{"compound": "TiSiO4", "space_group": "F-43m", "system": "at the lattice parameters of GeSiO4", "method": "MACE-MPA-0 (machine-learned potential)", "incompressibility [GPa]": 149}
{"compound": "BaHg2CTe", "space_group": "P3m1", "method": "PET-MAD-S 1.6 (machine-learned potential)", "formation enthalpy [eV/atom]": 0.13}